Simulation summary

Zr5Sb4 [No. 193]
functional: PBEsol
formation energy per atom: -0.77 eV atom⁻¹

InZr2N MAX phase
functional: r2SCAN
crystal density: 7.39 g/cm3
energy relative to the most stable decomposition products: -18 meV per atom
cohesive energy (E_coh): 5.86 eV atom⁻¹
N(EF): 0.40 per eV per atom
measured: density = 7.53 g/cm³ (theoretical density from lattice parameters)